## ordered In0.8Al0.2P0.2Sb0.8 (#8)
DFT (r2SCAN) results
lattice constant a: 14.79 Å
lattice constant b: 4.495 Å
lattice constant c: 11.00 Å

## CeFe4B4 (P42/n), Os substituting for Fe, 12.5% Os
DFT (r2SCAN) results
lattice constant a: 7.047 Å
lattice constant c: 3.813 Å
mean distance from the doped site to its 4 nearest neighbours: 2.106 Å
change in volume per atom: 3.313 %

## Hf3InN (#63), indium-site tin (SnIn), 1 of 6 replaced
DFT (r2SCAN) results
lattice constant a: 3.335 Å
lattice constant b: 11.74 Å
lattice constant c: 9.027 Å
mean distance from the doped site to its 11 nearest neighbours: 3.082 Å
change in volume per atom: -0.153 %

## Ti2Co2NiSi4 (P-3m1)
DFT (r2SCAN) results
lattice constant a: 3.809 Å
lattice constant c: 9.815 Å
density: 5.179 g/cm³
mean distance to the nearest neighbour: 2.324 Å
shortest distance between two atoms: 2.287 Å

## palladium tetrafluoride (#43), fluorine-site oxygen (OF) (1-fold site), doped with 12.5% oxygen
DFT (r2SCAN) results
lattice constant a: 9.206 Å
lattice constant b: 9.357 Å
lattice constant c: 5.940 Å
mean distance from the doped site to its nearest neighbour: 1.836 Å
change in volume per atom: 2.286 %

## Sc2Pd3Sn2 (#160)
DFT (r2SCAN) results
lattice constant a: 4.567 Å
lattice constant c: 22.30 Å
density: 7.996 g/cm³
mean distance to the nearest neighbour: 2.755 Å
shortest distance between two atoms: 2.712 Å

## TiAg2Al9 (#123), silver-site gold (AuAg), 1 of 8 replaced
DFT (r2SCAN) results
lattice constant a: 3.965 Å
lattice constant c: 12.39 Å
mean distance from the doped site to its 12 nearest neighbours: 2.897 Å
change in volume per atom: 0.192 %

## Pd8GaTe2 (#2), palladium-site manganese (MnPd) (next to 8 Pd and 3 Te), 1 of 24 replaced
DFT-PBEsol results
lattice constant a: 4.285 Å
lattice constant b: 6.624 Å
lattice constant c: 7.301 Å
mean distance from the doped site to its 11 nearest neighbours: 2.863 Å
change in volume per atom: 0.245 %

## TiIr2Al8 (#71), iridium-site ruthenium (RuIr), 1 of 6 replaced
DFT (r2SCAN) results
lattice constant a: 3.909 Å
lattice constant b: 7.570 Å
lattice constant c: 11.41 Å
mean distance from the doped site to its 10 nearest neighbours: 2.613 Å
change in volume per atom: 0.080 %

## MgCd3Zn2O6 (#6), zinc-site iron (FeZn) (site 1 of 2), 1 of 4 replaced
DFT (r2SCAN) results
lattice constant a: 5.871 Å
lattice constant b: 3.370 Å
lattice constant c: 8.473 Å
mean distance from the doped site to its 4 nearest neighbours: 1.939 Å
change in volume per atom: 0.448 %

## Y3Pd4Ga4 (C2/m)
DFT (r2SCAN) results
lattice constant a: 8.184 Å
lattice constant b: 14.20 Å
lattice constant c: 4.158 Å

## RbCuC2 (#131), carbon-site germanium (GeC), 1 of 16 replaced
DFT (r2SCAN) results
lattice constant a: 4.924 Å
lattice constant c: 8.259 Å
mean distance from the doped site to its nearest neighbour: 1.723 Å
change in volume per atom: 0.253 %

## YPd7 (#225), yttrium-site tantalum (TaY), 1 of 4 replaced
DFT (r2SCAN) results
lattice constant a: 7.962 Å
mean distance from the doped site to its 12 nearest neighbours: 2.729 Å
change in volume per atom: -1.250 %

## Sc2S3 (R-3), Zr substituting for Sc (site 1 of 3), 1 in 12
hybrid DFT (HSE06) results
lattice constant a: 6.427 Å
lattice constant c: 18.22 Å
mean distance from the doped site to its 6 nearest neighbours: 2.591 Å
change in volume per atom: -0.169 %

## Pt5Zn2Al (Pbam)
DFT (r2SCAN) results
lattice constant a: 5.416 Å
lattice constant b: 10.65 Å
lattice constant c: 4.022 Å

## Ga5AlP2As4 (#25), gallium-site germanium (GeGa) (site 4 of 5), 1 of 10 replaced
DFT (r2SCAN) results
lattice constant a: 3.988 Å
lattice constant b: 3.964 Å
lattice constant c: 16.75 Å
mean distance from the doped site to its 4 nearest neighbours: 2.457 Å
change in volume per atom: 0.652 %